Computed values

- Hf2Ti2Se7Te, neutral Se vacancy (site 7 of 7) in a sheet, 36-atom cell: DFT (r2SCAN) height between the outermost atoms 3.519 Å, mean outward shift of the defect site's first shell of neighbours 0.419 Å, largest shift of a host atom 0.439 Å
- VPt3S2Se6, Rh atom occupying a Pt lattice site (Rh_Pt) (site 3 of 3) in a sheet, 16.7% Rh: hybrid DFT (HSE06) height between the outermost atoms 3.131 Å, mean distance from the doped site to its 6 nearest neighbours 2.453 Å, change in area per atom -0.853 %
- strontium dithionate, Cl atom occupying a S lattice site (ClS) in a sheet, 25% Cl: hybrid DFT (HSE06) height between the outermost atoms 4.037 Å, mean distance from the doped site to its 3 nearest neighbours 1.474 Å, change in area per atom -4.508 %
- AgHS in Aem2, #39, 2D slab, 1 layer: r²SCAN+D3(BJ) height between the outermost atoms 4.386 Å, lattice constant a 5.910 Å, lattice constant b 5.919 Å
- ZrSHBr in R3m, #160, 2D slab, 2 layers: r²SCAN+D3(BJ) height between the outermost atoms 10.22 Å, mean spacing of the layers 6.693 Å
- Sb6SeTe8, neutral Sb monovacancy (VSb) (next to 1 Se and 5 Te) in a sheet, 30-atom cell: DFT (r2SCAN) height between the outermost atoms 7.461 Å, mean outward shift of the defect site's first shell of neighbours -0.333 Å, largest shift of a host atom 2.104 Å
- Pt3TeS4Se, neutral Se-on-S antisite (SeS) (site 2 of 2) in a sheet, 36-atom cell: hybrid DFT (HSE06) height between the outermost atoms 2.735 Å, mean outward shift of the defect site's first shell of neighbours 0.012 Å, largest shift of a host atom 0.040 Å
- Hf2TiSe6, neutral Hf-on-Ti antisite (HfTi) in a sheet, 36-atom cell: DFT (r2SCAN) height between the outermost atoms 3.145 Å, mean outward shift of the defect site's first shell of neighbours 0.080 Å, largest shift of a host atom 0.081 Å
- Nb2Se3, Ta atom occupying a Nb lattice site (TaNb) (site 1 of 2) in a sheet, 1 in 14: DFT (r2SCAN) (remark: doubtful) height between the outermost atoms 6.822 Å, mean distance from the doped site to its 6 nearest neighbours 2.599 Å
- In8TeS2Se5, neutral In monovacancy (VIn) (site 1 of 8) in a sheet, 32-atom cell: DFT (r2SCAN) height between the outermost atoms 5.571 Å, mean outward shift of the defect site's first shell of neighbours -0.612 Å, largest shift of a host atom 1.173 Å
- Ta2Te2Se, neutral Te monovacancy (VTe) (site 1 of 2) in a sheet, 30-atom cell: DFT (r2SCAN) height between the outermost atoms 4.533 Å, mean outward shift of the defect site's first shell of neighbours -0.004 Å, largest shift of a host atom 0.215 Å
- HfSn4SSe9, Al substituting for Sn (site 2 of 4) in a sheet, 12.5% Al: DFT (r2SCAN) height between the outermost atoms 3.356 Å, mean distance from the doped site to its 6 nearest neighbours 2.580 Å, change in area per atom -1.749 %